## TaWAs2 in Pmm2, no. 25, -3.6% biaxial strain in the (100) plane, other dimensions held
PBEsol results
lowest q = 0 optical phonon frequency ν_opt (minus sign if imaginary): 74.42 cm-1